Calculated properties

With r2SCAN, we obtain for a P atom occupying a N lattice site (P_N) in TiZrN (Pmmn) (substituted fraction x = 1/8) a substitution energy of 2.65 eV.
With MS-B86bl, we obtain for Al4AgCuCo2 (C222) a volume of 13.1 Å³/atom.
Calculations on a neutral Sb self-interstitial (Sb_i) in AlGa5As2Sb4 (Pm) (relative to the pure elements, supercell of 24 atoms) with optB86b-vdW (remark: doubtful: it includes the strain energy of another functional's geometry) yield a defect formation energy of 2.70 eV.
With PET-MAD-S 1.6+D3(BJ) (machine-learned potential), we obtain for Cd2Pb2SnS5 (Cm) a highest zone-centre vibration of the computed cell of 257.2 cm⁻¹.
Calculations on TlHg2AgS4 (I-42m) with MS0 yield a calculated gap between filled and empty levels of 0.000 eV.
With r2SCAN, we obtain for a neutral vacancy on the Co sublattice (V_Co) in Al6CuCo (Pmmm) (32 atoms per supercell) a mean outward shift of the defect site's first shell of neighbours of -0.004 Å and a largest shift of a host atom of 0.110 Å.
Calculations on a Ca atom occupying a Mg lattice site (Ca_Mg) (next to 1 Bi, 1 In and 10 Mg) in BiInMg14 (P-6m2) (substituted fraction x = 1/42) with optB88-vdW yield a density of states within about 0.4 eV of the Fermi level of 0.431 states/eV per atom.
With vdW-DF-cx, we obtain for Ir substituting for Pt in L12 MnPt3 (Pm-3m) (16.7% Ir) a density of states within about 0.4 eV of the Fermi level of 0.870 states/eV per atom, a spin polarisation near the Fermi level of 40.71 %, a net spin moment of the cell of 7.743 μB and a largest spin moment on one atom of 3.619 μB.
Calculations on TaHfVC3 (I4mm) with PBEsol (remark: without LO-TO splitting) yield a top optical phonon of 762 cm-1.
Calculations on ZnO2(001) (Pa-3) (7.3-Å-thick slab) with MACE-MPA-0 (machine-learned potential) yield a surface energy of 0.51 J/m2.
With PET-OMAD-S (machine-learned potential), we obtain for a neutral S-on-Sn antisite (site 1 of 2) in PbSnSSe (Cm) (36-atom cell, from the pure elements) a defect formation energy of 1.74 eV.
Calculations on W2B3 (Imm2) with N12 yield a volume of 9.8 Å³/atom.
Calculations on a neutral vacancy on the Pb sublattice (V_Pb) (next to 2 S and 2 Se) in Cd3PbS3Se (Cm) (32 atoms per supercell) with LDA (remark: doubtful) yield a net spin moment of the cell of 0.170 μB and a largest spin moment on one atom of 0.027 μB.
With MACE-MPA-0 (machine-learned potential), we obtain for a Zn atom occupying an In lattice site (Zn_In) in InVTiC (P-3m1) (substituted fraction x = 1/8) a substitution energy of 0.07 eV.
With HISS, we obtain for TiHfSi2O8(010) (Immm) (9.4-Å-thick slab) a calculated smallest direct gap of 3.268 eV.
With r2SCAN+SOC, we obtain for Sc substituting for Nb in Ta2NbW5 (P-4m2) (1 in 4) a density of states within about 0.4 eV of the Fermi level of 0.594 states/eV per atom.